Computed values

Si-O bond-breaking step in wet etching of Sn silicate by aqueous HF2⁻ (cluster model SiF3-OSn(OH)3), associative pathway, second alternative to the lowest one located, 3 additional explicit waters, etchant concentration 1 mol/L
functional: ωB97M-V/SMD//B3LYP-D4
remark: this method missed its lab check; the metal has fewer neighbors than in many solids, so may react far more easily than its film; the metal may hold too few waters; forms with a further bridge, which can be much lower, were left out
activation free energy at 25 °C (largest rise from the reactants or any earlier minimum): 46.0 kJ mol⁻¹

gaseous GeMe2(OMe)2, name: dimethoxydimethylgermane
functional: binary-encounter-Bethe (BEB) theory on G0W0 levels//ωB97X-D3(BJ)
remark: this method missed its lab check
maximum total EI cross section: 19.3 Å²

cubic BAs (F-43m), As on B's site, net spin 0 μB at charge +2 and 1 μB at charge +1
functional: DD-r2SCAN
remark: such barriers missed their lab check, and real ones can be far lower
classical hole capture barrier at charge +1 from the configuration coordinate diagram: 1.67 eV
non-radiative hole-capture barrier by Marcus theory, starting from charge state +1: 1.63 eV

gaseous AlH2(NEtMe2), name: (ethyldimethylamine)dihydridoaluminium
functional: binary-encounter-Bethe (BEB) theory on G0W0 levels//ωB97X-D3(BJ)
remark: not checked against measurements
total electron-impact ionization cross section at 8 eV: 0.649 Å²
total electron-impact ionization cross section at 10 eV: 1.30 Å²
total electron-impact ionization cross section at 12 eV: 2.30 Å²
total electron-impact ionization cross section at 15 eV: 4.22 Å²
total electron-impact ionization cross section at 20 eV: 8.30 Å²
total electron-impact ionization cross section at 30 eV: 14.0 Å²

amorphous 2:3:1 indium-gallium-zinc oxide, In atom (bonded to 5 O; 3.98 Å from the defect) at an O vacancy (charge 0; the missing O was bonded to 3 In and 1 Ga; nearest metals In at 1.7 Å, In at 2.3 Å, Ga at 2.5 Å, Ga at 2.8 Å and In at 2.8 Å)
functional: HSE06 on r2SCAN geometries
remark: such values missed their lab check, which had only other elements; a learned potential made the glass
¹¹⁵In quadrupolar coupling constant C_Q: 198 MHz

amorphous SiO2 terminated with 2.1 OSiMe3 and 2.1 OH per nm², C atom (in C11H20O2; bonded to H and 2 C) of reacted 2,2,6,6-tetramethyl-3,5-heptanedione (enol) (turned into C12H23O2 (with CH3 from the slab, on Si)), adsorbate coverage of 0.69 per nm²
functional: PBEsol ΔSCF on r2SCAN+rVV10 geometries
remark: its lab check passed, but had no case like this; one small patch, and a learned potential made the glass; the surface is metastable, as it has a lower form; other products may be lower
C 1s core ionization energy (relative to the vacuum level of the surface with no adsorbate, calibrated using one experimental peak): 288.48 eV

amorphous In-Zn oxide (In:Zn = 1:2), Zn atom (bonded to 4 O; 3.29 Å from the defect) at interstitial H (charge +1; as a hydroxyl; nearest metals Zn at 2.3 Å, Zn at 2.5 Å, In at 2.7 Å, In at 2.7 Å and In at 2.7 Å)
functional: r2SCAN
remark: such values missed their lab check; a learned potential made the glass; the sign means little, as η is near 1
nuclear quadrupole coupling constant C_Q of ⁶⁷Zn: -18.0 MHz
asymmetry ηQ of the quadrupole coupling tensor: 0.92

a shorted capacitor of wurtzite ZnO (0001) between Zr(0001) electrodes, 8 cation planes thick, hcp Zr strained to fit the film, single domain
functional: PBEsol with a finer k-mesh on r2SCAN+rVV10 geometries
remark: the same calculation in HSE06 missed its lab check; an interface reacted; sensitive to the k-mesh; a band edge is near the Fermi level in r2SCAN+rVV10, so carriers may spill into the film
Schottky barrier for electrons ΦBn (P away from the contact): -0.50 eV
n-type Schottky barrier with polarisation pointing towards the interface: -0.45 eV
hole SBH at the interface on the tail side of the polarization vector: 1.21 eV
hole Schottky barrier height with polarization pointing toward the interface: 1.16 eV

Zn2SnO4 (P4122) with Mo on 6.25% of the Zn sites (1.5×10²¹ cm⁻³), periodic array of neutral dopants, site beside 6 O, at the undoped r2SCAN lattice, no spin-orbit coupling
functional: LAK on r2SCAN geometries
remark: the same calculation in HSE06 missed its lab check
rigid-band blue shift of the absorption edge of the undoped host at the same electron density: 1.357 eV
m*_opt (undoped host, rigid bands, same electron concentration): 0.466 m0
bare plasma frequency ωp of the pristine host under rigid-band n-type doping to the same carrier density: 2.14 eV

LiF(100) surface, ligand transfer F* + Htfac → tfac* + HF (tfac = trifluoroacetylacetonate), which hands tfac to a top Li atom (originally bonded to 5 F), A = 1.18 nm² per surface cell
functional: r2SCAN+rVV10
ZPVE correction to the adsorption energy before reaction: 0 eV

Cd-substituted InAlP2 (P-4m2, 3.12% of In atoms replaced, dopant density 3.4×10²⁰ cm⁻³), ordered alloy, periodic dopants in charge state q = 0, undoped lattice parameters from r2SCAN, w/o SOC
functional: TASK on r2SCAN geometries
remark: the same calculation in HSE06 missed its lab check; the band edge that is followed isn't the host's outermost in this method
calculated ΔEg (undoped host, same hole density, jellium background): 0.016 eV

the reaction Zr(CH3O)* + H* → Zr* + CH3OH* on Al-terminated D023-ZrAl3(110)
functional: harmonic transition-state theory on optB88-vdW//rev-vdW-DF2
remark: the same calculation in rev-vdW-DF2 missed its lab check on barriers; the saddle is only one stage's, and another may be higher; DFT didn't follow the whole path
log10 of the forward rate constant in s⁻¹ at 200 °C, per site at unit coverages: -12.9
log10 of the forward rate constant in s⁻¹ at 300 °C, per site at unit coverages: -8.5
log10 of the forward rate constant in s⁻¹ at 400 °C, per site at unit coverages: -5.5
lg(k_rev/s⁻¹) at 300 °C, site-normalised, unit coverages: 9.5

rock-salt MgO with 1 Al and 1 Li on Mg sites in a 16-formula-unit supercell, lowest-energy configuration found, zero stress, space group I4/mmm, pseudocubic axes with a ≤ b ≤ c
functional: PBEsol
remark: not checked against measurements
unit-cell dimension a: 4.185 Å
unit-cell edge length b: 4.185 Å
c: 4.198 Å
V/Z: 18.38 Å^3

CH3CH(CH3)OH* → CH3CH(CH3)O* + H* on Ru(0001) with 1.9 chd per nm², 1.59 nm² cell, chd: 1,3-cyclohexadiene
functional: optB88-vdW//rev-vdW-DF2
remark: the same calculation in rev-vdW-DF2 missed its lab check on clean surfaces' barriers; the clean surface's cell may differ in width
coverage-induced shift of the transition-state energy from its clean-surface value, both relative to the gas phase: -0.12 eV

zinc-blende-type AlN alloyed with Sb at a cation fraction of 4.17%, zero stress, one Al46Sb2N48 special quasirandom structure (SQS)
functional: HSE06 on r2SCAN+rVV10 geometries
remark: not checked against measurements
energy difference from the wurtzite phase, E − E_wurtzite: 56.5 meV per formula unit

underdense amorphous InGaZnO4 of density 5.24 g/cm³, O atom (of a hydroxyl; neighbours Zn at 1.91 Å (which has 3 O), Zn at 1.95 Å (4 O); H at 0.968 Å; 0.97 Å from the defect) at interstitial H (charge +1; as a hydroxyl; nearest metals Zn at 2.5 Å, Zn at 2.6 Å, Ga at 3.3 Å, Zn at 3.4 Å and In at 3.4 Å)
functional: LAK with a full core hole on r2SCAN geometries
remark: such values missed their lab check; a learned potential made the glass; includes a lasting rearrangement of the glass
chemical shift of the O K absorption edge onset vs. the same atom with the defect absent: 2.03 eV
O K-edge absorption centroid shift relative to the same atom without the defect: 0.96 eV

elementary step CH3CH(CH3)OH* → CH3CH(CH3)O* + H* on Cl-covered Rh(111) with 6.0 preadsorbed Cl atoms per nm², lateral cell area: 1.01 nm²
functional: RPBE//rev-vdW-DF2
remark: the reactant is unbound in this method, so this means little
barrier height from the adsorbed reactant to the transition state: 1.29 eV

cubic indium arsenide (F-43m, cubic), tensile axis ∥ [221], all other σij = 0
functional: RPBE
true stress at 15% tensile strain: 7.19 GPa
true stress at 17.5% tensile strain: 7.40 GPa
true stress at 20% tensile strain: 7.12 GPa

hydroxylated (-111) surface of monoclinic HfO2 with 2.3 terminal and 2.3 bridging OH groups per nm², surface O atom (bonded to Hf, and to Zr of the adsorbate; accepting an H bond from O; level with the adsorbate-free surface's top heavy atom) beside the adsorbed product of the step O-Zr(C5H5)(NMe2)2* + H2O → O-Zr(C5H5)(NMe2)(OH)* + HNMe2 (earlier: ZrCp(NMe2)3 binds at O-H and loses NMe2 as HNMe2), adsorbate coverage of 0.76 per nm²
functional: r2SCAN ΔSCF on r2SCAN+rVV10 geometries
remark: its lab check passed, but had no case like this; the product may have lower forms
O 1s core ionization energy (relative to the vacuum level of the surface with no adsorbate, calibrated using one experimental peak): 534.85 eV
O 1s BE shift from the substrate signal: -0.36 eV
O 1s CLS in the initial-state approximation, relative to the substrate peak: -0.31 eV
ΔBE_final(O 1s) vs. substrate peak: -0.05 eV

amorphous 1:4:1 indium-gallium-zinc oxide, Ga atom (bonded to 4 O; 3.47 Å from the defect) at interstitial H (charge -1; as a hydroxyl; nearest metals Ga at 2.4 Å, Zn at 2.4 Å, Ga at 2.5 Å, Ga at 2.5 Å and In at 2.8 Å)
functional: r2SCAN
remark: such values missed their lab check; a learned potential made the glass; metals trap two of the electrons, and in HSE06 such forms are almost never as stable as charge +1
C_Q (e²qQ/h) of ⁷¹Ga: -18.3 MHz
asymmetry ηQ of the quadrupole coupling tensor: 0.30

trigonal Al3Ni2 (P-3m1, trigonal), freestanding 0.76 nm thick membrane with (10-10) surface orientation, made, 7-atomic-layer slab, Al termination on both surfaces, 300 K, current ∥ [0001]
functional: RPBE on rescaled r2SCAN geometries
remark: not checked against measurements
conductance per unit width in the ballistic limit: 3.31 G₀/nm
ballistic Landauer conductance per cross-sectional area G/A: 0.331 ×10¹⁵ S/m²
ratio of ballistic conductance per cross-sectional area to that of the bulk: 0.736
(σ/τ)/(σ/τ)_bulk at equal constant τ: 0.598

TaC (Fm-3m), K migration by the vacancy mechanism, on Ta's site, paired with a vacancy of Ta
functional: optB86b-vdW on r2SCAN geometries
remark: not checked against measurements; activation energies built on it missed their lab check
migration barrier in all three dimensions: 5.35 eV
highest transition-state energy among the impurity hops, referenced to the ground-state impurity–vacancy complex: 3.08 eV

gas-phase protolysis Ni(Me-amd)2 + HI → Ni(Me-amd)I + HMe-amd, HMe-amd: N,N'-dimethylacetamidine, Me-amd: N,N'-dimethylacetamidinate
functional: ωB97X-D3(BJ)
remark: spin-contaminated
S(TS) − ΣS(isolated starting reactants) at 298 K and 1 bar for step 2 of 2 on the singlet path: -163.5 J/(mol K)
zero-point correction to the barrier measured from the separated reactants for step 2 of 2 on the singlet pathway: 21.5 kJ mol⁻¹

YF3(010) surface, ligand transfer F* + TiCl4 → Cl* + TiFCl3, which hands Cl to a top Y atom (originally bonded to 8 F), A = 1.66 nm² per surface cell
functional: r2SCAN+rVV10
remark: this method missed its lab check on barriers; a higher saddle may lie on the way; a lower path may exist; the saddle may be that of another motion
activation energy Ea, referenced to the adsorbed state: 0.64 eV
ΔETS (relative to the separated reactants): -0.43 eV
reverse activation barrier relative to the adsorbed products: 0.77 eV

polar orthorhombic (Pca21) ZrO2 with Al on 12.5% of the cation sites and compensating vacancies on 3.12% of the O sites, (001)-oriented film, ε = +2% (biaxial), one Zr28Al4O62 special quasirandom structure, monodomain, x1 along the long cell axis, x3 along P referenced to fluorite
functional: PBEsol
remark: not checked against measurements; the polar phase is strongly distorted; a more distorted form of the stress-free polar phase is lower
e33 piezoelectric coefficient: -2.57 C/m²
e31 piezoelectric coefficient: -1.93 C/m²
e32 piezoelectric coefficient: -1.37 C/m²
e15 piezoelectric coefficient: 0.12 C/m²
e24 piezoelectric coefficient: 0.73 C/m²

α-quartz GeO2 (P3121), Si on Ge's site next to Si on Ge's site, charge 0, C1 symmetry, atom: one of the defect's two Si, with 4 O as neighbours
functional: r2SCAN
largest eigenvalue of the on-site force-constant matrix (all other atoms held fixed): 48.2 eV/Å²
middle eigenvalue of the on-site force-constant matrix with all other atoms held fixed: 45.0 eV/Å²
lowest eigenvalue of the single-atom Hessian (all other atoms frozen): 43.0 eV/Å²

cubic platinum dialuminide (Fm-3m, cubic), Al-site Au
functional: RPBE on r2SCAN geometries
remark: not checked against measurements
defect formation energy of dissolved Au, chemical potentials fixed by bulk Au and bulk Al: 1.22 eV

SiH4 adsorbed on (112)-oriented, Si-terminated tetragonal WSi2 after prior adsorption of 14.5 O atoms/nm², lateral cell area: 1.24 nm²
functional: RPBE//rev-vdW-DF2
remark: the same calculation in rev-vdW-DF2 missed its lab check on clean surfaces; the surface itself rearranges; the layer has a lower arrangement that the search missed; may include a further rebuilding of the surface; it binds differently on the clean surface
change in E_ads with respect to the pristine surface (positive = less strongly bound): 0.04 eV

amorphous gallium zinc oxide with an atomic Ga:Zn ratio of 1:2, Zn atom (bonded to 4 O at 1.92 to 2.10 Å) (the lower in coupling of 2 such), defect-free, melt-quenched sample 6
functional: LAK on r2SCAN geometries
remark: such values missed their lab check; a learned potential made the glass
nuclear quadrupole coupling constant C_Q of ⁶⁷Zn: -12.3 MHz

gadolinium-doped tetragonal Hf0.75Zr0.25O2 (space group P42/nmc) with Gd on 6.25% of its cation sites and compensating vacancies on 1.56% of its O sites, zero stress, one Hf23Zr7Gd2O63 special quasirandom structure (SQS)
functional: r2SCAN+rVV10
mean Z* of Gd: 4.03 e
mean Z* of Hf: 5.26 e
mean Z* of Zr: 5.38 e
mean Z* of O: -2.65 e

cubic diamond (carbon), Pt on a lattice site, total spin moment of 2 μB in the 0 charge state and 3 μB in the -1 charge state, with a metastable structure in the 0 charge state
functional: r2SCAN
remark: such energies were too low in their lab check
vertical emission energy for radiative capture of an electron by the defect in charge state 0: 0.97 eV
vertical photoionization energy for electron emission from charge state -1: 1.33 eV
photon energy of vertical emission on hole capture at charge -1, if radiative: 3.03 eV
vertical excitation energy from the VBM to the defect level, initial charge state 0: 3.39 eV

monoclinic zirconia (P2_1/c, monoclinic), Zr-site Y next to a H interstitial defect, charge -1, spin 1/2, about C1 symmetry, nucleus: Zr with 7 O at 2.08 to 2.26 Å, 3.24 Å from the atom with the most spin
functional: HSE06
remark: not checked against measurements; this charge is never the stable one
⁹¹Zr nuclear quadrupole coupling constant (NQCC): -14.0 MHz
asymmetry of the EFG tensor: 0.34